We ran r²SCAN+rVV10 on O vacancy near the amorphous Al$_2$O$_3$/amorphous In$_3$GaZn$_2$O$_8$ interface (5.1 Å into the amorphous Al2O3 from interface 2, total charge 0, reaction: the O vacancy + H2 → 2 H on its cations) (remark: one path at one site in one model; not checked against measurements) and found that its initial-state energy relative to the isolated neutral site and gas-phase H$_2$ is 0.62 eV, its saddle-point energy relative to the neutral site and H$_2$ at infinite separation is 1.54 eV and its energy of the final state with respect to the neutral site plus free H$_2$ is -0.02 eV.

When the wet chemical oxidation of the Ge-Si bond in SiGe (cluster model GeHF$_2$-SiH$_3$) by HO$_2$⁻ in water (reactants plus 3 explicit H2O, etchant conc. 1 M, multistep oxidative route) is calculated with LC-ωPBE-D3(BJ)/SMD//B3LYP-D4 (remark: this method missed its lab check; ωB97M-V's barriers for Ge and SiGe are far above those from measured etch rates), the ΔG‡ at 25 °C (maximum rise in G from the reactants or any prior on- or off-path minimum) is 72.4 kJ/mol and the lg(k/s⁻¹) per bond from Eyring theory at 25 °C and c(etchant) = 1 mol/L is 0.1.

When an In atom (with a share of the trapped electrons; neighbours O at 2.20, 2.24, 2.26 and 2.34 Å; nearest metal Zn at 2.70 Å; 3.88 Å from the defect) at interstitial H (charge -1; as a hydroxyl; nearest metals In at 2.5 Å, In at 2.7 Å, Ga at 2.9 Å, In at 3.0 Å and Ga at 3.0 Å) in InGaZnO$_4$ (amorphous, low density, 5.53 g/cm³) is calculated with r2SCAN (remark: such values missed their lab check, which had only other elements; a learned potential made the glass; it may ionize in a larger cell; metals trap two of the electrons, and in HSE06 such forms are almost never as stable as charge +1), the ¹¹⁵In C_Q is -184 MHz and the electric field gradient asymmetry parameter is 0.49.

We ran ωB97M-V//ωB97X-D3(BJ) on dissociative ionization of gas-phase IrHF$_2$ by electron impact to give IrHF⁺ + F + 2e⁻ (remark: not checked against measurements) and found that its 0 K thermochemical threshold energy is 14.08 eV.